- ThCuAsO (space group P4/nmm): r²SCAN cell volume per atom 16.6 Å³/atom
- sodium iron trifluoride (space group Pnma): HSE magnetization M 0.80 Bohr magnetons per atom
- ScHfRhZn (space group P4mm), substitutional Li on the Zn site, 1 in 8: GGA-PBEsol density of states within about 0.4 eV of the Fermi energy 0.723 states/eV per atom
- M-carbon (C), neutral single vacancy (site 4 of 4), 32-atom cell: GGA-PBEsol total spin moment ms of the cell 2 μ_B, maximum local spin moment 0.267 μ_B
- B3N2P (space group I-4m2), (100)-oriented surface, 4.2 Å film: rev-vdW-DF2 WF 5.37 eV
- Au6Cu3Ga2 (space group P-1), neutral Au monovacancy (next to 6 Au, 4 Cu and 2 Ga), 33-atom cell, from the pure elements: PET-OMAD-S (machine-learned potential) formation energy 0.55 eV
- Ba2PtPdGa6 (space group R-3m), neutral Pt monovacancy, 40-atom cell: MVS density of states within about 0.4 eV of the Fermi energy 0.313 states/eV per atom
- monoclinic lanthanum monosilicate, substitutional Lu on the La site (8-fold site), 1 in 8: SevenNet-l3i5 (machine-learned potential) substitutional energy 0.43 eV
- CaHOF (space group Pmn21), (010) surface, 11.1 Å film: r²SCAN E_vac − E_CBM 1.32 eV
- CaBe2N2 (space group I4/mcm), substitutional Se on the N site, 1 in 16: r²SCAN calculated largest spacing between adjacent energy levels near the Fermi level 2.732 eV, calculated HOMO-LUMO gap 0.000 eV
- CrCo5 (space group Cm), (010) surface, 7.4 Å film: GGA-PBEsol (remark: doubtful: the cells may be in different spin or electronic states, so their differences needn't come from the stated change) magnetization M 0.89 Bohr magnetons per atom
- Hf4Se (space group I-42d), (100)-oriented surface, 16.5 Å film: HSEsol (remark: doubtful: it includes the strain energy of another functional's geometry) specific surface energy 1.80 J/m^2
- SrMn2C2 (space group I4/mmm): GGA-PBEsol (remark: doubtful: it relaxed to a cell whose proportions differ from the given one's by over 8%) calculated bandgap energy 0.00 eV
- Ti4AlSiN2 (space group P-6m2), (11-20)-oriented surface, 4.4 Å film: HSE calculated bandgap energy 0.00 eV
- In2BPAs2 (space group Imm2): SevenNet-0 (machine-learned potential) (remark: doubtful: it relaxed to a cell whose proportions differ from the given one's by over 8%) ΔEf 0.06 eV per atom
- titanium trialuminide (space group I4/mmm): OFR2 density of states within about 0.4 eV of the Fermi energy 0.379 states/eV per atom
- distrontium cerium oxide (space group Pbam): SevenNet-0 (machine-learned potential) ΔEf -3.13 eV per atom
- Y3RhPd2InSn2 (space group Amm2), (110)-oriented surface, 7.1 Å film: r²SCAN specific surface energy 1.39 J/m^2
- InAlS3 (space group C2/m), atomically thin sheet, 1 layer: rVV10 cleavage energy 0.34 J/m^2
- SiGe (space group Pnnm), (001) surface, 7.9 Å film, hydrogen-capped: r²SCAN E_vac − E_CBM 3.27 eV
- Ba2Au6Tl5In (space group Pm): r²SCAN mass density 11.79 g/cm3, mean NN distance 2.942 angstrom, unit-cell edge length a 8.184 angstrom, unit-cell edge length b 4.730 angstrom, lattice parameter c 9.439 angstrom, conventional unit cell angle β 90.55 degrees
- La8PtAu2 (space group C2/m), (110)-oriented surface, 5.0 Å film: HSE12s density of states within about 0.2 eV of the Fermi energy 1.077 states/eV per atom
- nickel phosphorus triselenide (space group R-3), atomically thin sheet, 2 layers: HSE06+D3 (remark: not the ground state) E_vac − E_CBM 4.06 eV
- magnesium dicarbide (space group P4_2/mnm), substitutional Co on the Mg site, 1 in 16: HSE unit-cell edge length a 3.914 angstrom, lattice parameter c 4.890 angstrom, mean distance between the dopant and its 2 nearest neighbours 1.945 angstrom, ΔV_atom/V_atom -1.869 %
- ScAgGe (space group P-6m2), (11-20)-oriented surface, 10.8 Å film: HSE density of states within about 0.2 eV of the Fermi energy 0.335 states/eV per atom
- SnPtO4 (space group Cmmm), (100)-oriented surface, 6.5 Å film: HSE (remark: doubtful: it includes the strain energy of another functional's geometry) specific surface energy 1.44 J/m^2
- K2SnBr4 (space group C2/m), (100)-oriented surface, 6.2 Å film: r²SCAN IP 5.18 eV
- perovskite strontium tin oxide (space group Pnma), substitutional Zr on the Sn site, 1 in 8: sX-LDA calculated largest spacing between adjacent energy levels near the Fermi level 3.894 eV, calculated HOMO-LUMO gap 3.894 eV [measured: undoped SrSnO3 (Pnma): band gap = 3.93 eV]
- VWN2 (space group P3m1), neutral W vacancy (site 1 of 3), 48-atom cell: HSE density of states within about 0.4 eV of the Fermi energy 0.298 states/eV per atom
- BaMg5Ga2 (space group Immm), neutral Mg vacancy (9-fold site), 32-atom cell, from the pure elements: HSE (remark: doubtful: it includes the strain energy of another functional's geometry) formation energy 1.37 eV
- ordered CdSiAs1.5P0.5 (space group C2): HSE (remark: doubtful: it includes the strain energy of another functional's geometry) alloy formation enthalpy from the I-42d parent compounds CdSiP2 and CdSiAs2 3.207 meV per atom
- ScTiNi (space group Pnma), (001) surface, 11.0 Å film: HSE WF 2.77 eV